Computed values

Compound & System & Theory & Remark & Result \\
\hline
amorphous Ta2O5 surface bearing 4.7 OH groups per nm² & reaction O-H* + MoO2Br2 → O-MoOBr2(OH)*, 1.27 nm² supercell, gas pressure 10 Pa & transition-state theory on rev-vdW-DF2//r2SCAN+rVV10 & this method missed its lab check on sticking probabilities; a higher saddle may lie on the way; includes a surface proton's move; one patch of a glass that a learned potential made; other bonds change too; the slab has a lower form; with estimated vibrations & common logarithm of the forward reaction rate coefficient (per second, from the adsorbed state) at 250 °C 11.7 \\
zb-Al0.67Sc0.33N:B with B on 12.5% of cation sites & unstressed, disorder represented by a single Al26Sc16B6N48 quasirandom cell & DFT (LDA) & not checked against measurements & total energy difference with respect to the wurtzite phase 133.3 meV per formula unit \\
non-crystalline In–Ga–Zn oxide with [In]:[Ga]:[Zn] = 1:1:2 & In atom (bonded to 6 O; 2.71 Å from the defect) at interstitial H (charge +1; as a hydroxyl; nearest metals Zn at 2.2 Å, Zn at 2.5 Å, Zn at 2.5 Å, In at 2.7 Å and Zn at 3.1 Å) & DFT-r2SCAN & such values missed their lab check, which had only other elements; a learned potential made the glass & indium-115 quadrupolar coupling C_Q -305 MHz; asymmetry parameter of the nuclear quadrupole interaction 0.36 \\
InGaZnO4 (amorphous, quench rate = 270 K/ps) & Ga atom (bonded to 5 O; to 4 O without the defect; 3.24 Å from the defect) at interstitial H (charge -1; as a hydroxyl; nearest metals Zn at 2.3 Å, In at 2.5 Å, In at 2.6 Å, In at 2.7 Å and In at 2.9 Å) & DFT-r2SCAN & such values missed their lab check; a learned potential made the glass; metals trap two of the electrons, and in HSE06 such forms are almost never as stable as charge +1 & ⁷¹Ga quadrupolar coupling constant C_Q -22.9 MHz; asymmetry parameter of the nuclear quadrupole interaction 0.23 \\
m-HfO2 & Si diffusing interstitially, path: the lowest for long-range travel within one plane, charge +4 & DFT-r2SCAN & not checked against measurements & migration barrier Em 2.36 eV; activation volume for migration (positive when the barrier increases with pressure) -5.1 Å³; strain derivative of the migration barrier for biaxial strain in the (001) plane (tensile positive) -86 meV/%; strain coefficient of the migration energy under uniaxial tension along [100] 142 meV/% \\
amorphous SiO2 surface bearing 4.1 OH groups per nm² & inhibitor layer of hexafluoroacetylacetone (enol) (bound by Hhfac + OH* → C5HO2F6* + H2O), A = 1.45 nm² per cell & r2SCAN+rVV10 & this method missed its lab check on layers' densities and losses; one patch of a glass that a learned potential made; the full layer is unfavourable at 200 °C and 100 Pa; the slab has a lower form; this layer may not form & ΔE_rxn per added molecule, 2.1 → 2.8 nm⁻² 0.46 eV; ΔE_rxn per added molecule, 2.8 → 3.4 nm⁻² 0.83 eV \\
Al(acac)I adsorbed on Al-terminated θ-CuAl2(001) & acac: acetylacetonate & rev-vdW-DF2 & the surface itself rearranges & shortest aluminum-aluminum bond from adsorbate to surface 2.57 Å; minimum bond length from adsorbed-species oxygen to surface aluminum 1.84 Å; minimum bond length from adsorbed-species carbon to surface aluminum 2.10 Å; longest intra-adsorbate C-C bond length 1.52 Å; d_max(Al-O) within the adsorbate 1.89 Å; d_max(C-O) within the adsorbate 1.52 Å \\
gas-phase DEA channel ZrCl(NH2)3 + e⁻ → ZrCl(NH2)2 + NH2⁻ & - & ωB97M-V//ωB97X-D3(BJ) & not checked against measurements & thermochemical threshold at 0 K 3.59 eV \\